formula & symmetry & system & theory & remark & substitution energy [eV] \\
\hline
ordered Mg$_{0.5}$Cd$_{0.5}$S$_{0.5}$Se$_{0.5}$ & Cm & $\mathrm{Cu_{Mg}}$ center (next to 1 S and 3 Se), 1 of 8 replaced & r2SCAN+D3(BJ)-ATM & doubtful: it includes the strain energy of another functional's geometry & 3.25 \\
Au3 In4 La1 & P4/mmm & $\mathrm{Pt_{Au}}$ center (5-fold site), 1 of 12 replaced & MS1 & doubtful: it includes the strain energy of another functional's geometry & -0.28 \\